According to MACE-MPA-0 (machine-learned potential), Na3TeF in Pm-3m, cubic ((001) plane strained biaxially by -1.6%) has an energy relative to the unstrained cell of 2.759 meV/atom and a mean in-plane stress, positive in tension of -1.306 GPa.
At the hybrid DFT (HSE06) level, Cd2Zn3 in P-3m1, trigonal shows a calculated band gap of 0.0 eV.